Calculated properties

compound & system & theory & remark & lower-bound log₁₀ uptake-rate ratio, oxidised Ru/SiOCH, at 150 °C & lower-bound log₁₀ uptake-rate ratio, oxidised Ru/SiOCH, at 250 °C & lower-bound log₁₀ uptake-rate ratio, oxidised Ru/SiOCH, at 350 °C & log10 of the oxidized-Ru/SiOCH uptake rate ratio, upper limit, at 150 °C & log10 of the oxidized-Ru/SiOCH uptake rate ratio, upper limit, at 250 °C & log10 of the oxidized-Ru/SiOCH uptake rate ratio, upper limit, at 350 °C \\
\hline
disordered RuO2 layer on Ru(0001), with 3.8 OH per nm² (a model of ruthenium's native oxide) versus methylated amorphous SiO2 (a model of SiOCH), with 2.8 Si-CH3 and 1.4 OH per nm² & initial uptake of tricarbonyl(trimethylenemethane)ruthenium after the inhibitor bis(dimethylamino)dimethylsilane (100 Pa; a layer with a one-molecule gap in each cell wherever it stays, which leaves SiOCH with none), precursor at 10 Pa & transition-state theory on optB88-vdW//r2SCAN+rVV10 (no better than guessing on published processes) & r2SCAN+rVV10 missed its lab check on sticking probabilities; first steps on ideal surfaces, not a film's selectivity; one patch of a glass that a learned potential made; the limits are for a further step that takes 1 s or no time; the slab may have a lower form; this approach missed its lab check on selectivity; uptake on SiOCH may be too low; uptake on oxidised Ru is rough & 2.1 & -0.9 & -3.0 & 3.9 & 4.6 & 5.9 \\